Simulation summary

CrWN2 (Pmm2), -0.8% biaxial strain in the (001) plane / r²SCAN / DOS near EF (about ±0.2 eV) 0.622 states/eV per atom / average Fermi velocity 3.300 10⁵ m/s / elastic strain energy 3.281 meV atom⁻¹ / average of the two in-plane principal stresses (tension taken as positive) -7.149 GPa
RuZr2Ge2 (P4/mbm, no. 127), uniaxially strained by +1% along [110] / HSEsol / DOS near EF (about ±0.2 eV) 0.234 states/eV per atom / elastic strain energy 1.535 meV atom⁻¹ / σ_uniaxial (tensile > 0) 2.911 GPa
BiGaCdSe (R3m, no. 160) / r²SCAN / DOS near EF (about ±0.2 eV) 0.028 states/eV per atom / G_VRH 20.53 GPa / Hill-averaged Young's modulus 53.66 GPa / C11 78.29 GPa / C12 31.82 GPa / C13 26.91 GPa
AlAgY (Imm2, no. 44) / N12 / DOS near EF (about ±0.2 eV) 0.612 states/eV per atom
SnCd6SiNF (F-43m, no. 216) / HSE06 (remark: doubtful) / DOS near EF (about ±0.2 eV) 0.268 states/eV per atom
NpPSe (P4/nmm, no. 129) / HSE06 / DOS near EF (about ±0.2 eV) 0.445 states/eV per atom / spin polarisation in the vicinity of the Fermi level 69.00 % / largest atomic spin magnetic moment 3.227 Bohr magnetons
La2Cr2C3 (C2/m) / GAM / DOS near EF (about ±0.2 eV) 0.724 states/eV per atom
AuAlMn2 (P4/mmm, no. 123) / r²SCAN / DOS near EF (about ±0.2 eV) 0.698 states/eV per atom / average Fermi velocity 3.405 10⁵ m/s / spin polarisation in the vicinity of the Fermi level -39.89 % / largest atomic spin magnetic moment 3.449 Bohr magnetons
RhNi2Cu2Al5 (P4mm), +1% biaxial strain in the (001) plane / r²SCAN / DOS near EF (about ±0.2 eV) 0.348 states/eV per atom / average of the two in-plane principal stresses (tension taken as positive) 1.783 GPa
WNi3 (P63/mmc), +3.6% biaxial strain in the (11-20) plane / PBEsol / DOS near EF (about ±0.2 eV) 0.894 states/eV per atom / elastic strain energy 40.25 meV atom⁻¹ / average of the two in-plane principal stresses (tension taken as positive) 15.32 GPa
PtSi4 (Ccce, no. 68), P = 5 GPa / v2-sregTM / DOS near EF (about ±0.2 eV) 0.105 states/eV per atom
La2Cu2PbSn (P-6m2), +1.6% biaxial strain in the (0001) plane / r²SCAN+D3(BJ) / DOS near EF (about ±0.2 eV) 0.222 states/eV per atom / elastic strain energy 5.861 meV atom⁻¹ / average of the two in-plane principal stresses (tension taken as positive) 2.356 GPa
GaZr3N (Cmcm, no. 63), uniaxially strained by +2% along [001] / OFR2 / DOS near EF (about ±0.2 eV) 0.566 states/eV per atom
Ga3Co2Mg2 (C2/m, no. 12) / PBEsol / DOS near EF (about ±0.2 eV) 0.582 states/eV per atom
WMoCo2 (P4/mmm) / MS2 / DOS near EF (about ±0.2 eV) 0.521 states/eV per atom / average Fermi velocity 5.994 10⁵ m/s
Cu2PbS2Te (Imm2), at 1.5 GPa / PBEsol / DOS near EF (about ±0.2 eV) 0.708 states/eV per atom
Ir6Y2B (Fm-3m, no. 225), ε_biax = +1% in the (001) plane / r²SCAN / DOS near EF (about ±0.2 eV) 0.436 states/eV per atom / elastic strain energy 3.750 meV atom⁻¹ / average of the two in-plane principal stresses (tension taken as positive) 3.827 GPa
TaCu3Al (Cmcm) / HSE06 / DOS near EF (about ±0.2 eV) 0.273 states/eV per atom
InP (P6_3/mmc, no. 194) / HSE06 / DOS near EF (about ±0.2 eV) 0.244 states/eV per atom / average Fermi velocity 7.591 10⁵ m/s
Pd3Pt2Fe3 (P-4m2, no. 115), ε_biax = +3% in the (001) plane / r²SCAN / DOS near EF (about ±0.2 eV) 0.648 states/eV per atom / spin polarisation in the vicinity of the Fermi level -50.64 % / largest atomic spin magnetic moment 3.291 Bohr magnetons
PuSi3 (Pm-3m) / LDA (remark: not the ground state; doubtful) / DOS near EF (about ±0.2 eV) 1.671 states/eV per atom
Ga3Zr2 (Cmcm, no. 63) / HSE06 / DOS near EF (about ±0.2 eV) 0.359 states/eV per atom / G_VRH 73.58 GPa / Hill-averaged Young's modulus 182.8 GPa / Voigt-Reuss-Hill Poisson ratio ν_VRH 0.242 / aggregate compressional wave velocity VP 5.525 km s⁻¹ / shear sound speed (polycrystalline) 3.223 km s⁻¹
Y5NiTe4 (I4/m) / vdW-DF3-opt2 / DOS near EF (about ±0.2 eV) 0.765 states/eV per atom
Sc2YB2N5 (R3m), at 1.5 GPa / r²SCAN / DOS near EF (about ±0.2 eV) 0.440 states/eV per atom
FeCo4Ga3 (P4/mmm) / PBEsol+SOC / DOS near EF (about ±0.2 eV) 0.534 states/eV per atom / largest atomic spin magnetic moment 2.764 Bohr magnetons / maximum absolute site-resolved orbital moment m_orb 0.051 Bohr magnetons
Bi3In2Sb (P-6m2, no. 187), uniaxial ε_[0001] = -4.5%, ε⊥ = 0 / SCAN (remark: doubtful: the k-mesh, or the interpolation on it, may be too coarse) / DOS near EF (about ±0.2 eV) 0.457 states/eV per atom
Al5Ni2Hf (I4/mmm, no. 139), under biaxial strain of -4.5% in the (001) plane, other dimensions fixed / r²SCAN / DOS near EF (about ±0.2 eV) 0.244 states/eV per atom / elastic strain energy 66.09 meV atom⁻¹ / average of the two in-plane principal stresses (tension taken as positive) -18.23 GPa
NiCo3Ta2Si4 (C222, no. 21) / PBEsol+SOC / DOS near EF (about ±0.2 eV) 0.611 states/eV per atom / largest atomic spin magnetic moment 0.120 Bohr magnetons / maximum absolute site-resolved orbital moment m_orb 0.006 Bohr magnetons
Ru3TiHf (P4mm, no. 99) / SCAN+rVV10 / DOS near EF (about ±0.2 eV) 1.015 states/eV per atom
PdY (Cmcm, no. 63) / rSCAN / DOS near EF (about ±0.2 eV) 0.655 states/eV per atom / average Fermi velocity 4.898 10⁵ m/s
RhCo4Ir3 (P4mm, no. 99), P = 4.5 GPa / r²SCAN / DOS near EF (about ±0.2 eV) 1.039 states/eV per atom / spin polarisation in the vicinity of the Fermi level -33.85 % / largest atomic spin magnetic moment 2.010 Bohr magnetons
Rh3CaGe2 (P6/mmm, no. 191), uniaxially strained by -1% along [0001] / HISS (remark: doubtful: differences from other cells or methods may come from unequal k-meshes, smearings or other settings) / DOS near EF (about ±0.2 eV) 0.266 states/eV per atom